DFT results

Compound; Symmetry; Case; Theory; Remark; Result
gas-phase reaction AlH2(dmap) → AlH(CH3N(CH3)CH2CH(CH2)O) + H2; -; dmap: 1-dimethylamino-2-propoxide; rev-vdW-DF2//PBE0-D3(BJ); not checked against measurements; reaction enthalpy at 298 K 119.6 kJ/mol
the reaction CHCHCO* + O* → CCHCO* + OH* on Co(0001); -; -; harmonic transition-state theory on rev-vdW-DF2; this method missed its lab check on barriers; "log10 of the forward rate constant in site⁻¹ s⁻¹ at 200 °C and unit coverages 1.2; log10 of the forward rate constant in site⁻¹ s⁻¹ at 300 °C and unit coverages 3.3; log10 of the forward rate constant in site⁻¹ s⁻¹ at 400 °C and unit coverages 4.8; log10 of the backward rate constant in site⁻¹ s⁻¹ at 300 °C and unit coverages 6.0"
InGaZnO₄ in a low-density amorphous state at 4.75 g/cm³; -; "In atom (bonded to 4 O; 2.91 Å from the defect) at interstitial H (charge -1; as a hydroxyl; nearest metals Zn at 2.4 Å, In at 2.6 Å, In at 2.6 Å, In at 2.9 Å and Zn at 3.2 Å)"; r²SCAN; "such values missed their lab check, which had only other elements; a learned potential made the glass; it may ionize in a larger cell; metals trap two of the electrons, and in HSE06 such forms are almost never as stable as charge +1; the sign means little, as η is near 1"; "¹¹⁵In NMR quadrupolar coupling parameter C_Q 191 MHz; η (EFG) 0.92"
gaseous WCp(CO)(NO); -; name: carbonyl(cyclopentadienyl)(nitrosyl)tungsten; B2GP-PLYP-D3(BJ)//ωB97X-D3(BJ); "not checked against measurements; the double hybrid and the other functionals disagree; a ground state's spin is unsure; spin-contaminated"; "vertical ionization potential 7.95 eV; first adiabatic ionization energy 7.81 eV"
ligand-exchange pathway from RhCl(PF₃)₂ + AlH(CH₃)₂ to RhH(PF₃)₂ + Al(CH₃)₂Cl in the gas phase; -; -; ωB97X-D3(BJ); -; "length of the reacting Rh–Cl bond in the first reactant 2.26 angstrom; Rh–Cl Mayer bond order in the first reactant (reacting bond) 0.86; first reactant's Hirshfeld charge on rhodium 0.13 e; Al–H bond length (reacting bond, second reactant) 1.59 angstrom; MBO of the reacting Al–H bond in reactant 2 0.94; Hirshfeld (stockholder) charge of aluminum in the second reactant 0.55 e"
β-Si₃N₄(0001) with 6.0 NH₂/nm² and 6.0 NH/nm²; -; "band of the twist of NH2 bonded to two Si (one mode per cell) at the reacting site after the step N-MoCl4* + NH3 → N-MoCl3(NH2)* + HCl (earlier: MoCl5 binds at N-H and loses Cl as HCl; one surface proton had also moved), 1.5 nm² cell"; r2SCAN+rVV10; the product may have lower forms; relative weight of the specified vibration in the band 78 %
hydrolysis of the Si–N bond in the silicon nitride cluster model Si(NH₂)₂F-NHSiH₃ by water in aqueous solution; -; 2 further explicit waters, in pure water, associative path; DLPNO-CCSD(T)/CBS//B3LYP-D4 plus ωB97M-V/SMD solvation; "this method missed its lab check; in ωB97M-V/SMD it lies below a neighboring minimum, so is no barrier from that side"; "G_rel of the 3rd TS (H transfer, T = 25 °C, zero at separated reactants) 35.0 kJ/mol; relative Gibbs energy of TS4 (hydrogen transfer, 25 °C, separated reactants taken as zero) 34.6 kJ/mol"
gas-phase dissociation Ta(SiMe3)Cl4 → Ta(SiMe3)Cl3 + Cl; -; -; ωB97M-V//ωB97X-D3(BJ); not checked against measurements; dissociation energy at 0 K 3.86 eV
C₂H₄ on the bare molybdenum (110) surface; -; coverage 0.89 per nm², intact; rev-vdW-DF2; "the same calculation in r2SCAN+rVV10 missed its lab check; at best metastable, as a reacted form is lower in r2SCAN+rVV10"; E_ads (negative for stable adsorption) -1.80 eV
Si(100)-(2×1) surface made up of H–Si–Si–NH₂ dimers with all NH₂ groups on one side of the row; -; band of the Si-H stretch of SiH bonded to three Si (one mode per cell) at the reacting site after the step N-H* + SiMe3(NMe2) → N-SiMe3* + HNMe2, 1.2 nm² cell; GGA-PBEsol; the product may have lower forms; harmonic vibrational frequency 2082 1/cm
SiO₂/Si(001) (model 4); -; "Si dangling bond (backed by three Si, a centre of the Pb family) (charge -1; 1.1 Å into the Si from the interface; nearest its centre are Si at 0.0 Å, Si at 2.3 Å and Si at 2.3 Å) in a stack"; PBEsol on HSE06 geometries; "atoms' shifts narrowly missed their lab check; one small model of the interface"; "defect-induced initial-state ΔE_B(O 1s) for one atom at a distance of 3.5 Å from the defect center -0.37 eV; defect-induced initial-state ΔE_B(O 1s) for one atom at a distance of 3.6 Å from the defect center -0.37 eV; defect-induced Si 2p XPS binding energy shift in the initial-state approximation, averaged over 2 atoms located 3.7 Å from the center of the defect -0.36 eV; defect-induced initial-state ΔE_B(O 1s) for one atom at a distance of 3.8 Å from the defect center -0.34 eV; defect-induced Si 2p XPS binding energy shift in the initial-state approximation, averaged over 2 atoms located 3.9 Å from the center of the defect -0.35 eV; defect-induced initial-state ΔE_B(O 1s) for one atom at a distance of 4.0 Å from the defect center -0.34 eV"
(101)-oriented α-cristobalite SiO₂ with a single-silanol surface concentration of 4.9 × 10¹⁴ cm⁻²; -; "C atom (bonded to 2 H, O and C; one of 5 alike) of intact adsorbed Nb(OEt)5, coverage 0.61 per nm²"; HSE06 ΔSCF on r2SCAN+rVV10 geometries; its lab check passed, but had no case like this; BE(C 1s) relative to E_vac of the surface prior to adsorption (single-line experimental calibration) 291.53 eV
single-layer MoS₂; -; one impact of a neutral 25 eV Ar atom, incident along the normal, aimed at a point 0.1 Å from the middle of the widest gap between the top atoms, on a line that passes 1.73 Å from S at the top and 1.87 Å from S at the top, slab at 0 K, depths below the host's highest atom, negative above it; r2SCAN molecular dynamics; one trajectory, not a mean; "total kinetic energy of the slab atoms after 1.2 fs 0.00 eV; total kinetic energy of the slab atoms after 7.1 fs 0.00 eV; total kinetic energy of the slab atoms after 13.1 fs 0.01 eV; total kinetic energy of the slab atoms after 19.3 fs 0.20 eV; total kinetic energy of the slab atoms after 26.5 fs 1.67 eV; total kinetic energy of the slab atoms after 39.1 fs 4.79 eV"
Al₂Ti; Cmmm; antisite disorder, long-range order parameter 0.74, where 1 is ordered and 0 random; LDA on PBEsol geometries; run without spin, though such a defect may be magnetic; "N(E_F) 0.62 states/(eV atom); ΔE per atom with respect to the ideal crystal 0.109 eV atom⁻¹"
bare TiN (100) substrate; -; "surface Ti atom (bonded to 5 N, and to C of the adsorbate; 0.1 Å below the adsorbate-free surface's top heavy atom) beside intact adsorbed AlEt3, coverage 0.86 per nm²"; r2SCAN ΔSCF on r2SCAN+rVV10 geometries; "its lab check passed, but had no case like this; its calibration, in a metal, may not carry over"; Fermi-referenced Ti 2p3/2 XPS binding energy calibrated to a single measured peak 454.78 eV
HCN on Rh(211); -; -; detailed balance with unit sticking on r2SCAN+rVV10//rev-vdW-DF2; "the same calculation in rev-vdW-DF2 missed its lab check on binding energies; the slab's lower magnetic state isn't used"; "log10 k_des(200 °C) in s⁻¹ -9.5; log10 k_des(300 °C) in s⁻¹ -4.9; log10 k_des(400 °C) in s⁻¹ -1.6"
CHCHCHCHCHC* → CHCCHCHCHC* + H* step on ruthenium/silicon-terminated CsCl-type RuSi(110); -; -; RPBE//rev-vdW-DF2; not checked against measurements; Δ_rE for separately adsorbed species 0.00 eV
(101̄0)-cut slab of B4 (wurtzite, P63mc) GaN with 3 cationic layers and vacuum on both sides; -; bare; one-shot HSE06 on r2SCAN+rVV10 orbitals and geometries; "this method missed its lab check; the k-mesh can miss a band edge"; IP (bulk VBM, average of both sides) 6.67 eV
Ru; P6₃/mmc; solute Si on the (0001) surface, unreconstructed, with the B step (close-packed, with a triangular microfacet), on the vicinal (01-19) surface with terraces 10.5 Å wide on average, between A and B steps in turn, one Si per 8.1 Å of step, with Si as an adatom on the terrace, in an fcc hollow; GGA-PBEsol; -; "height relative to the unrelaxed terrace 1.76 angstrom; nearest Si–Ru separation 2.37 angstrom"
gaseous PtCl2⁻; -; doublet, anion of: platinum dichloride; ωB97X-D3(BJ); -; "Hirshfeld charge of the platinum atom -0.13 e; Hirshfeld charge on each Cl atom -0.44 e; Hirshfeld spin on Pt 0.81; integrated spin density on each Cl atom (Hirshfeld partitioning) 0.10"
the reaction SiF* → F* + Si* on Si/Ti-terminated Ti5Si3(0001); -; -; r2SCAN+rVV10//rev-vdW-DF2; "the same calculation in rev-vdW-DF2 missed its lab check; run without spin, with rev-vdW-DF2's change with spin added; the program warned about an electronic state"; activation energy from the adsorbed reactant 0.27 eV
amorphous In-Ga oxide (In:Ga = 1:1); -; "O atom (bonded to 1 In and 2 Ga; 3.66 Å from the defect) at interstitial H (charge -1; as a hydroxyl; nearest metals Ga at 2.4 Å, Ga at 2.5 Å, In at 2.7 Å, In at 2.7 Å and Ga at 2.7 Å)"; HSE06 on r2SCAN geometries; "such values missed their lab check; a learned potential made the glass; metals trap two of the electrons, and in HSE06 such forms are almost never as stable as charge +1; includes a lasting rearrangement of the glass"; ¹⁷O C_Q 4.30 MHz
cation–anion codoped Pca2₁ ZrO₂ (Nb on 12.5% of cation sites, N on 6.25% of anion sites); -; stress-free, one quasi-random Zr28Nb4O60N4 cell, uniform polarization reversal with oxygen crossing the cation planes, through Pbcm; r²SCAN; not checked against measurements; "transition-state energy for polarization switching, relative to the initial polar state 122.8 meV per formula unit; energy of the switched state relative to the initial state, with the dopant sites unchanged 6.9 meV per formula unit; switched charge density along c divided by two (P_s) 67.6 μC/cm²"
non-crystalline In–Ga–Zn oxide with [In]:[Ga]:[Zn] = 1:1:4; -; Zn atom (bonded to 4 O at 1.86 to 2.10 Å), defect-free, quenched sample 1; LAK on r2SCAN geometries; "such values missed their lab check; a learned potential made the glass; the sign means little, as η is near 1"; QCC C_Q for Zn-67 21.2 MHz